First-principles data

amorphous Ta2O5 with 4.7 OH per nm², reaction O-H* + Mo(NMe2)4 → O-Mo(NMe2)3* + HNMe2 (with further changes of bonds; Mo(NMe2)4 = tetrakis(dimethylamido)molybdenum), 1.27 nm² cell
functional: HSE06-D3(BJ)//r2SCAN+rVV10
remark: r2SCAN+rVV10 missed its lab check on barriers; a spin crossing wasn't calculated; its electronic state is in doubt; one patch of a glass that a learned potential made; the path was followed in a higher electronic state; the slab has a lower form
activation barrier (from the adsorbed state): 1.08 eV
transition-state energy (relative to the separated reactants): -0.44 eV

the gas-phase dissociative ionization e⁻ + Ir(C2H4)(CO) → Ir(C2H4) + CO⁺ + 2 e⁻
functional: B2GP-PLYP-D3(BJ)//ωB97X-D3(BJ)
remark: not checked against measurements
thermochemical threshold energy at 0 K: 16.50 eV

a-SiO2 with a surface Si-CH3 concentration of 4.1 × 10¹⁴ cm⁻², etch step (*O)3Si(CH3) + HCl(g) → (*O)2SiCl(CH3) + *OH (HCl breaking the Si-O back bond), Si center with bond distances of 1.62, 1.64 and 1.67 Å to O and 1.85 Å to C before reaction, 1.62 Å bond cleaved, 1.45 nm² simulation cell
functional: r2SCAN+rVV10
remark: one patch of a glass that a learned potential made; one site of one small amorphous model; the saddle covers only part of the step
change in the cell's outward dipole (at the transition state, from the surface before the step): -0.23 e Å

amorphous InGaZnO4 generated with a cooling rate of 3 K/ps, O atom (bonded to 2 In and 1 Ga; 2.68 Å from the defect) at interstitial H (charge -1; as a hydroxyl; nearest metals Ga at 2.4 Å, Zn at 2.6 Å, Ga at 2.6 Å, In at 2.7 Å and In at 2.9 Å)
functional: LAK on r2SCAN geometries
remark: such values missed their lab check; a learned potential made the glass; metals trap two of the electrons, and in HSE06 such forms are almost never as stable as charge +1; includes a lasting rearrangement of the glass
quadrupole coupling C_Q of ¹⁷O: 4.96 MHz